Relaxed structures from a DFT study of interstitial Ti at the perfect 60° dislocation in Si (Fd-3m)

They can include metastable forms and reference structures, such as a clean host or a free molecule. Learned potentials proposed many of the starting structures, and made any amorphous part.

The defect in the dipole's cell (Si576Ti, charge +1, net moment 3 μB), relaxed in r2SCAN:
577
Lattice="18.2425 -18.9558 -1.0481 21.6862 18.9558 0.6063 0 0 15.3992" pbc="T T T"
Si 23.804 -0.398 -0.21
Si 25.928 0.47 -0.225
Si 22.087 -3.568 -0.051
Si 17.62 -2.762 -0.068
Si 24.283 -2.733 -0.052
Si 19.822 -16.202 0.008
Si 22.108 -15.404 0.021
Si 20.045 -6.727 0.047
Si 22.256 -5.931 0.043
Si 15.472 -3.599 0.005
Si 15.483 -15.432 0.066
Si 15.636 -13.082 0.134
Si 22.273 -13.036 0.07
Si 17.842 -12.252 0.087
Si 24.548 -12.275 0.11
Si 17.888 -9.893 0.105
Si 24.594 -9.881 0.105
Si 20.099 -9.09 0.08
Si 13.498 -6.834 0.144
Si 26.845 -6.663 0.111
Si 15.64 -5.952 0.085
Si 29.148 -3.325 0.077
Si 11.298 -3.18 0.142
Si 13.539 -9.152 0.173
Si 26.852 -9.087 0.163
Si 29.099 -5.779 0.186
Si 11.34 -9.881 0.341
Si 10.892 -0.932 0.33
Si 31.571 -2.631 0.35
Si 32.235 -0.317 0.446
Si 9.128 -6.142 0.481
Si 38.796 -0.425 0.511
Si 34.51 0.4 0.516
Si 6.913 -6.781 0.604
Si 9.143 -3.857 0.587
Si 34.95 2.735 0.728
Si 4.991 -2.746 0.755
Si 30.796 3.842 0.893
Si 33.024 6.769 0.879
Si 5.435 -0.411 0.968
Si 7.71 0.309 1.038
Si 1.147 0.412 0.973
Si 30.808 6.129 1
Si 29.057 0.911 1.148
Si 8.4 2.618 1.133
Si 28.598 9.869 1.14
Si 28.641 3.159 1.333
Si 10.842 3.287 1.341
Si 10.842 5.74 1.296
Si 26.439 6.821 1.336
Si 13.088 9.06 1.317
Si 26.398 9.14 1.308
Si 24.302 13.069 1.349
Si 17.676 5.912 1.432
Si 24.291 5.956 1.391
Si 13.094 6.633 1.361
Si 19.886 6.71 1.43
Si 19.837 9.073 1.401
Si 15.344 9.86 1.375
Si 22.046 9.881 1.376
Si 22.096 12.24 1.395
Si 15.391 12.255 1.374
Si 17.665 13.019 1.414
Si 24.458 15.42 1.418
Si 15.621 2.724 1.494
Si 22.302 2.753 1.534
Si 17.828 3.547 1.513
Si 24.442 3.605 1.451
Si 17.831 15.387 1.465
Si 20.117 16.189 1.476
Si 13.975 -0.459 1.673
Si 20.537 -0.407 1.725
Si 27.158 -0.26 1.684
Si 16.113 0.387 1.661
Si 22.718 0.41 1.71
Si 20.922 -2.756 1.845
Si 18.758 -15.4 1.945
Si 18.742 -3.572 1.875
Si 25.512 -3.54 1.858
Si 14.374 -2.809 1.925
Si 27.813 -2.648 1.885
Si 16.521 -16.238 1.969
Si 18.928 -13.041 2.001
Si 21.167 -12.242 1.996
Si 21.217 -9.875 2.004
Si 16.794 -9.1 2.035
Si 23.456 -9.09 2.021
Si 16.735 -6.747 2.011
Si 23.417 -6.711 1.977
Si 18.92 -5.932 1.964
Si 25.657 -5.91 2.013
Si 12.362 -3.908 2.046
Si 14.576 -12.263 2.067
Si 14.61 -9.926 2.095
Si 27.976 -9.927 2.11
Si 30.23 -6.618 2.145
Si 12.435 -6.19 2.122
Si 32.52 -5.883 2.248
Si 10.237 -9.163 2.305
Si 32.64 -3.497 2.293
Si 31.174 0.71 2.272
Si 10.229 -6.863 2.366
Si 34.99 -2.761 2.352
Si 35.504 -0.431 2.437
Si 8.125 -2.951 2.547
Si 37.773 0.381 2.455
Si 5.865 -5.962 2.552
Si 5.938 -3.636 2.648
Si 33.956 3.614 2.671
Si 10.846 -0.899 2.775
Si 31.75 2.938 2.761
Si 34.055 5.944 2.775
Si 2.19 -0.398 2.898
Si 4.478 0.405 2.937
Si 8.568 -0.67 2.958
Si 4.953 2.741 2.994
Si 29.719 6.831 2.976
Si 29.698 9.134 3.036
Si 7.299 3.463 3.059
Si 7.42 5.854 3.092
Si 27.552 6.054 3.243
Si 9.709 6.594 3.197
Si 11.962 9.9 3.225
Si 25.309 9.938 3.227
Si 12.149 2.622 3.321
Si 14.286 5.875 3.306
Si 16.52 6.69 3.344
Si 23.185 6.735 3.318
Si 16.483 9.07 3.309
Si 23.135 9.089 3.294
Si 18.721 9.859 3.325
Si 18.774 12.227 3.335
Si 25.345 12.264 3.26
Si 21.014 13.03 3.331
Si 25.544 2.881 3.411
Si 14.395 3.492 3.383
Si 21.172 3.558 3.443
Si 27.667 3.726 3.371
Si 21.005 5.918 3.361
Si 21.19 15.39 3.389
Si 23.434 16.221 3.371
Si 12.69 0.304 3.501
Si 18.99 2.749 3.459
Si 17.22 -0.424 3.628
Si 19.383 0.403 3.62
Si 23.916 -0.393 3.654
Si 26.091 0.602 3.674
Si 22.023 -3.589 3.811
Si 17.63 -2.767 3.793
Si 24.223 -2.808 3.806
Ti 26.492 -1.846 3.807
Si 19.822 -16.198 3.859
Si 15.467 -15.432 3.901
Si 22.104 -15.396 3.87
Si 22.271 -13.031 3.919
Si 17.84 -12.254 3.935
Si 20.099 -9.093 3.929
Si 20.043 -6.729 3.895
Si 15.64 -5.958 3.941
Si 22.264 -5.95 3.897
Si 15.484 -3.604 3.85
Si 11.22 -2.999 3.855
Si 15.63 -13.078 3.972
Si 24.545 -12.271 3.958
Si 17.886 -9.894 3.954
Si 24.592 -9.878 3.956
Si 26.849 -9.086 4.015
Si 13.511 -6.873 4.049
Si 26.84 -6.662 3.966
Si 29.081 -5.769 4.045
Si 29.083 -3.322 3.987
Si 13.543 -9.184 4.053
Si 11.337 -9.905 4.197
Si 31.508 -2.631 4.201
Si 32.068 -0.299 4.211
Si 9.137 -6.097 4.319
Si 34.412 0.411 4.326
Si 6.923 -6.755 4.445
Si 9.135 -3.798 4.411
Si 38.807 -0.431 4.366
Si 5.015 -2.748 4.621
Si 34.924 2.736 4.562
Si 33.016 6.743 4.737
Si 1.135 0.418 4.817
Si 30.804 3.785 4.772
Si 5.536 -0.423 4.858
Si 30.802 6.085 4.864
Si 7.88 0.288 4.975
Si 8.433 2.624 4.993
Si 28.601 9.892 4.985
Si 10.848 5.744 5.15
Si 26.426 6.86 5.133
Si 26.395 9.171 5.128
Si 10.856 3.294 5.199
Si 24.293 5.958 5.24
Si 13.098 6.633 5.211
Si 13.09 9.057 5.167
Si 15.345 9.857 5.226
Si 22.047 9.881 5.227
Si 15.395 12.25 5.226
Si 22.098 12.241 5.247
Si 24.308 13.065 5.21
Si 15.61 2.724 5.341
Si 28.721 2.98 5.334
Si 24.435 3.603 5.349
Si 17.672 5.908 5.283
Si 19.885 6.707 5.283
Si 19.836 9.072 5.252
Si 17.668 13.014 5.264
Si 17.839 15.38 5.314
Si 24.473 15.419 5.281
Si 20.12 16.185 5.324
Si 22.298 2.749 5.379
Si 17.824 3.54 5.364
Si 13.843 -0.504 5.495
Si 16.009 0.376 5.496
Si 22.726 0.404 5.544
Si 20.554 -0.409 5.551
Si 18.749 -3.575 5.733
Si 20.927 -2.755 5.736
Si 16.507 -16.233 5.812
Si 18.751 -15.403 5.794
Si 21.166 -12.243 5.848
Si 23.421 -6.71 5.842
Si 18.929 -5.933 5.818
Si 12.29 -3.739 5.809
Si 25.542 -3.54 5.836
Si 14.376 -2.812 5.762
Si 27.269 -0.291 5.799
Si 18.925 -13.042 5.852
Si 14.596 -12.275 5.923
Si 21.217 -9.874 5.857
Si 16.801 -9.097 5.887
Si 23.458 -9.091 5.875
Si 16.745 -6.743 5.861
Si 12.387 -6.064 5.938
Si 25.666 -5.914 5.878
Si 14.629 -9.95 5.955
Si 27.977 -9.923 5.961
Si 30.233 -6.622 5.99
Si 27.807 -2.642 5.951
Si 10.24 -9.144 6.145
Si 32.52 -5.874 6.091
Si 32.646 -3.483 6.126
Si 10.221 -6.842 6.205
Si 34.992 -2.756 6.19
Si 35.465 -0.419 6.249
Si 31.399 0.657 6.233
Si 37.753 0.386 6.286
Si 5.882 -5.957 6.407
Si 8.186 -2.951 6.42
Si 29.131 0.894 6.436
Si 5.982 -3.627 6.512
Si 34.005 3.627 6.536
Si 31.818 2.944 6.638
Si 34.075 5.953 6.631
Si 2.17 -0.394 6.728
Si 4.439 0.416 6.746
Si 4.952 2.747 6.835
Si 29.709 6.851 6.816
Si 8.769 -0.727 6.915
Si 7.299 3.477 6.9
Si 7.419 5.863 6.938
Si 29.701 9.151 6.877
Si 9.709 6.6 7.046
Si 27.576 3.896 7.14
Si 27.503 6.178 7.06
Si 23.141 9.091 7.145
Si 11.965 9.899 7.072
Si 25.326 9.913 7.086
Si 25.363 12.25 7.115
Si 12.151 2.591 7.179
Si 14.391 3.482 7.236
Si 14.282 5.867 7.158
Si 21.014 5.915 7.21
Si 16.516 6.686 7.195
Si 23.195 6.738 7.171
Si 16.481 9.065 7.159
Si 18.718 9.856 7.175
Si 18.772 12.224 7.186
Si 21.009 13.028 7.18
Si 21.183 15.387 7.238
Si 23.419 16.225 7.214
Si 18.993 2.748 7.31
Si 25.556 2.816 7.27
Si 21.178 3.553 7.297
Si 17.221 -0.42 7.442
Si 12.752 0.277 7.424
Si 23.815 -0.399 7.52
Si 19.398 0.401 7.451
Si 17.621 -2.762 7.639
Si 25.937 0.474 7.56
Si 19.822 -16.201 7.708
Si 22.108 -15.404 7.721
Si 20.048 -6.725 7.749
Si 15.473 -3.599 7.705
Si 22.101 -3.564 7.67
Si 24.304 -2.731 7.692
Si 15.485 -15.432 7.766
Si 15.637 -13.081 7.834
Si 22.273 -13.036 7.77
Si 17.843 -12.251 7.787
Si 24.548 -12.276 7.811
Si 17.889 -9.892 7.805
Si 24.595 -9.882 7.81
Si 20.101 -9.088 7.781
Si 13.499 -6.833 7.844
Si 26.849 -6.664 7.83
Si 15.64 -5.951 7.785
Si 22.26 -5.929 7.75
Si 11.297 -3.179 7.841
Si 13.54 -9.15 7.873
Si 26.853 -9.087 7.87
Si 29.104 -5.783 7.897
Si 29.138 -3.334 7.884
Si 11.341 -9.879 8.042
Si 10.892 -0.931 8.029
Si 31.566 -2.635 8.06
Si 9.128 -6.142 8.181
Si 38.796 -0.425 8.211
Si 32.242 -0.323 8.158
Si 34.515 0.399 8.22
Si 6.913 -6.781 8.303
Si 9.142 -3.856 8.286
Si 34.952 2.735 8.43
Si 4.991 -2.746 8.454
Si 30.797 3.847 8.599
Si 33.027 6.772 8.579
Si 5.435 -0.411 8.667
Si 7.71 0.309 8.737
Si 1.147 0.412 8.672
Si 30.811 6.133 8.702
Si 8.4 2.617 8.832
Si 28.597 9.869 8.84
Si 29.054 0.928 8.872
Si 28.641 3.174 9.047
Si 10.842 3.286 9.04
Si 10.842 5.739 8.995
Si 26.437 6.823 9.037
Si 13.089 9.055 9.016
Si 26.398 9.141 9.007
Si 24.303 13.069 9.048
Si 17.676 5.912 9.13
Si 24.292 5.95 9.098
Si 13.094 6.63 9.06
Si 19.886 6.709 9.127
Si 19.837 9.073 9.098
Si 15.344 9.859 9.074
Si 22.046 9.882 9.075
Si 22.096 12.24 9.094
Si 15.393 12.253 9.072
Si 17.666 13.019 9.112
Si 24.458 15.42 9.117
Si 15.62 2.724 9.193
Si 22.306 2.752 9.24
Si 17.827 3.547 9.212
Si 24.449 3.601 9.183
Si 17.835 15.387 9.163
Si 20.12 16.188 9.174
Si 13.974 -0.459 9.37
Si 20.533 -0.412 9.426
Si 16.113 0.387 9.358
Si 22.707 0.41 9.434
Si 27.191 -0.282 9.472
Si 18.759 -15.4 9.645
Si 18.751 -3.571 9.578
Si 25.543 -3.502 9.639
Si 14.372 -2.809 9.624
Si 20.933 -2.76 9.568
Si 16.523 -16.237 9.669
Si 18.929 -13.04 9.701
Si 21.168 -12.24 9.696
Si 21.219 -9.873 9.705
Si 16.795 -9.099 9.735
Si 23.457 -9.085 9.722
Si 16.736 -6.746 9.71
Si 23.42 -6.705 9.686
Si 18.92 -5.93 9.666
Si 25.653 -5.887 9.721
Si 12.361 -3.908 9.745
Si 27.781 -2.603 9.702
Si 14.577 -12.261 9.767
Si 14.611 -9.925 9.795
Si 27.977 -9.93 9.814
Si 30.237 -6.633 9.846
Si 12.435 -6.19 9.821
Si 32.524 -5.886 9.947
Si 10.237 -9.161 10.005
Si 32.653 -3.5 9.993
Si 31.178 0.716 9.975
Si 10.229 -6.862 10.066
Si 34.997 -2.763 10.051
Si 35.508 -0.431 10.141
Si 8.125 -2.951 10.246
Si 37.776 0.381 10.156
Si 5.865 -5.962 10.251
Si 5.938 -3.636 10.348
Si 33.96 3.617 10.371
Si 10.846 -0.899 10.474
Si 31.756 2.942 10.464
Si 34.057 5.947 10.475
Si 2.19 -0.398 10.597
Si 4.479 0.404 10.636
Si 8.569 -0.67 10.658
Si 4.953 2.741 10.693
Si 29.717 6.832 10.676
Si 29.698 9.134 10.736
Si 7.3 3.462 10.759
Si 7.42 5.852 10.793
Si 27.549 6.058 10.944
Si 9.71 6.591 10.898
Si 11.966 9.891 10.925
Si 25.308 9.939 10.926
Si 12.149 2.622 11.021
Si 14.287 5.874 11.005
Si 16.52 6.69 11.043
Si 23.184 6.741 11.018
Si 16.483 9.07 11.008
Si 23.134 9.092 10.994
Si 18.721 9.858 11.024
Si 18.775 12.227 11.034
Si 25.345 12.265 10.959
Si 21.014 13.03 11.03
Si 25.555 2.807 11.117
Si 14.395 3.491 11.082
Si 21.168 3.563 11.141
Si 27.642 3.734 11.074
Si 21.004 5.921 11.06
Si 21.192 15.39 11.088
Si 23.435 16.22 11.07
Si 12.691 0.304 11.2
Si 18.987 2.75 11.158
Si 17.216 -0.425 11.327
Si 19.376 0.403 11.319
Si 23.926 -0.389 11.374
Si 26.09 0.499 11.39
Si 15.483 -3.604 11.549
Si 22.104 -3.556 11.51
Si 17.627 -2.767 11.491
Si 24.318 -2.738 11.528
Si 19.823 -16.198 11.559
Si 15.469 -15.431 11.601
Si 22.105 -15.396 11.57
Si 22.272 -13.031 11.619
Si 17.841 -12.253 11.635
Si 20.1 -9.087 11.628
Si 20.048 -6.723 11.595
Si 15.639 -5.958 11.64
Si 22.261 -5.924 11.594
Si 11.22 -2.999 11.555
Si 15.63 -13.077 11.672
Si 24.545 -12.27 11.658
Si 17.888 -9.892 11.653
Si 24.593 -9.878 11.655
Si 26.849 -9.081 11.714
Si 13.511 -6.873 11.748
Si 26.84 -6.655 11.668
Si 29.09 -5.766 11.733
Si 29.083 -3.314 11.677
Si 13.543 -9.183 11.753
Si 11.337 -9.904 11.897
Si 31.51 -2.638 11.89
Si 32.066 -0.303 11.911
Si 9.137 -6.096 12.018
Si 34.409 0.41 12.026
Si 6.923 -6.754 12.145
Si 9.135 -3.798 12.111
Si 38.81 -0.431 12.067
Si 5.015 -2.748 12.321
Si 34.926 2.735 12.262
Si 33.016 6.744 12.437
Si 1.136 0.418 12.517
Si 30.802 3.788 12.471
Si 5.536 -0.423 12.558
Si 30.801 6.086 12.562
Si 7.88 0.287 12.675
Si 8.433 2.623 12.693
Si 28.6 9.894 12.684
Si 10.849 5.741 12.85
Si 26.423 6.864 12.832
Si 26.394 9.174 12.828
Si 10.857 3.293 12.899
Si 24.292 5.958 12.935
Si 13.099 6.63 12.911
Si 13.093 9.053 12.868
Si 15.347 9.855 12.926
Si 22.046 9.884 12.927
Si 15.398 12.247 12.925
Si 22.097 12.243 12.947
Si 24.308 13.065 12.91
Si 15.61 2.724 13.041
Si 28.716 2.989 13.023
Si 24.436 3.606 13.019
Si 17.672 5.909 12.983
Si 19.884 6.709 12.981
Si 19.836 9.074 12.951
Si 17.67 13.013 12.963
Si 17.844 15.378 13.014
Si 24.473 15.419 12.981
Si 20.123 16.184 13.024
Si 22.295 2.76 13.076
Si 17.823 3.542 13.063
Si 13.842 -0.504 13.196
Si 20.542 -0.413 13.249
Si 16.008 0.376 13.196
Si 22.701 0.417 13.23
Si 18.751 -3.575 13.427
Si 20.929 -2.76 13.407
Si 27.244 -0.311 13.377
Si 16.507 -16.233 13.511
Si 18.751 -15.403 13.494
Si 21.165 -12.244 13.547
Si 23.414 -6.71 13.532
Si 18.927 -5.932 13.515
Si 12.29 -3.739 13.508
Si 25.534 -3.513 13.482
Si 14.376 -2.812 13.461
Si 27.776 -2.632 13.543
Si 18.924 -13.043 13.551
Si 14.594 -12.276 13.622
Si 21.215 -9.876 13.555
Si 16.8 -9.098 13.586
Si 23.454 -9.09 13.571
Si 16.744 -6.744 13.561
Si 12.387 -6.064 13.637
Si 25.648 -5.896 13.57
Si 14.628 -9.951 13.654
Si 27.977 -9.924 13.657
Si 30.235 -6.622 13.681
Si 10.24 -9.144 13.845
Si 32.522 -5.875 13.79
Si 32.652 -3.484 13.817
Si 10.221 -6.842 13.905
Si 34.995 -2.756 13.888
Si 35.466 -0.419 13.947
Si 31.37 0.657 13.924
Si 37.754 0.385 13.985
Si 5.883 -5.957 14.107
Si 8.186 -2.951 14.12
Si 29.091 0.889 14.101
Si 5.982 -3.627 14.212
Si 34.002 3.624 14.234
Si 31.815 2.939 14.333
Si 34.073 5.95 14.33
Si 2.171 -0.394 14.428
Si 4.44 0.416 14.446
Si 4.952 2.747 14.535
Si 29.708 6.852 14.514
Si 8.77 -0.727 14.616
Si 7.3 3.477 14.599
Si 7.419 5.863 14.637
Si 29.701 9.152 14.576
Si 9.709 6.599 14.744
Si 27.573 3.897 14.832
Si 27.503 6.179 14.757
Si 23.14 9.093 14.844
Si 11.965 9.899 14.77
Si 25.326 9.915 14.787
Si 25.362 12.251 14.815
Si 12.152 2.59 14.88
Si 25.55 2.816 14.937
Si 14.391 3.482 14.937
Si 14.283 5.867 14.859
Si 21.012 5.92 14.91
Si 16.516 6.686 14.895
Si 23.193 6.742 14.864
Si 16.481 9.065 14.86
Si 18.718 9.856 14.876
Si 18.772 12.224 14.887
Si 21.009 13.028 14.881
Si 21.183 15.387 14.939
Si 23.419 16.225 14.914
Si 18.992 2.75 15.008
Si 21.175 3.56 14.991
Si 17.219 -0.419 15.144
Si 12.752 0.277 15.124
Si 19.395 0.403 15.148
